DFT results

According to ωB97M-V//ωB97X-D3(BJ), gaseous RuOCl2 (name: dichlorooxoruthenium) (remark: a ground state's spin is unsure) has a ΔE_relax (cation, neutral geometry → cation geometry) of -0.10 eV and an energy change on structural relaxation of the anion after vertical electron attachment of -0.31 eV.
At the ωB97M-V//ωB97X-D3(BJ) level, gaseous GaMe2(OtBu) (name: (tert-butoxo)dimethylgallium) shows a ΔE_relax (cation, neutral geometry → cation geometry) of -0.80 eV.
According to ωB97M-V//ωB97X-D3(BJ), gaseous HfMe2 (name: dimethylhafnium) (remark: the spin-orbit correction may lower a closed shell slightly too much) has a ΔE_relax (cation, neutral geometry → cation geometry) of -0.24 eV and an energy change on structural relaxation of the anion after vertical electron attachment of -0.04 eV.
At the ωB97M-V//ωB97X-D3(BJ) level, gaseous MgCpBr (name: bromo(cyclopentadienyl)magnesium) shows a ΔE_relax (cation, neutral geometry → cation geometry) of -0.38 eV.